Calculated properties

DFT (PBEsol) gives CaScPb6 intermetallic in P4/mmm an atomic volume of 27.6 Å^3/atom.

optB88-vdW gives Ti2S3Te in P3m1 (external pressure of 6 GPa) an atomic volume of 19.3 Å^3/atom.

PET-MAD-S 1.6 (machine-learned potential) predicts that Cd2SnZn2Te5 in Cc has an atomic volume of 33.6 Å^3/atom.

r2SCAN meta-GGA predicts that silver tin thallium sulfide (AgSnTlS3) in Cmcm ((001) in-plane biaxial strain of +0.8%) has an atomic volume of 24.3 Å^3/atom.

r2SCAN+D3(BJ) gives C2H6Br5SeTa in Cmc21 an atomic volume of 19.8 Å^3/atom.

PET-OMat-S (machine-learned potential) gives InGeSb in Cm an atomic volume of 25.8 Å^3/atom.

DFT-LDA predicts that Hf3Mn2Ag intermetallic in P4/mmm has an atomic volume of 16.0 Å^3/atom.

SCAN gives CaTaNO2 in P4/mmm an atomic volume of 12.7 Å^3/atom.

r2SCAN meta-GGA predicts that nickel iron selenide (NiFe2Se4) in C2/m ((001) in-plane biaxial strain of -0.75%) (remark: doubtful) has an atomic volume of 17.6 Å^3/atom.

PET-OMAD-S (machine-learned potential) predicts that Ba2Ag2HfSe4S in Cm has an atomic volume of 25.2 Å^3/atom.

HSE06+D3 predicts that C4F6 in R-3m ((0001) in-plane biaxial strain of +2%) has an atomic volume of 14.5 Å^3/atom.

OFR2 predicts that zirconium rhodium arsenide (ZrRhAs) in P4/nmm has an atomic volume of 19.7 Å^3/atom.